We ran r2SCAN on AlB3PSb2As (Pm) (remark: doubtful: the cell and its end members may not have kept one structure) and found that its energy of mixing ΔE_mix (reference states: AlB3PAs3 and AlB3PSb3, both in space group Pm) is -52.56 meV atom⁻¹.